Simulation summary

rev-vdW-DF2 predicts that the elementary step CH3CNCH3* → CH3CNCH2* + H* on the Al/Cu-terminated θ-CuAl2(101) surface (remark: this method missed its lab check) has a reaction barrier measured from the adsorbed reactant of 1.05 eV.
r2SCAN+rVV10 gives a surface Cl atom (bonded to Si, and to C of the adsorbate; 0.1 Å above the adsorbate-free surface's top heavy atom) beside intact adsorbed CH2 on Si(100)-(2×1), with one Cl on each dimer atom (coverage 0.85 per nm²) (remark: at best metastable, as a reacted form is lower) a d(Cl–Si) of 2.33 angstrom and a Cl–C(ads) bond length of 1.85 angstrom.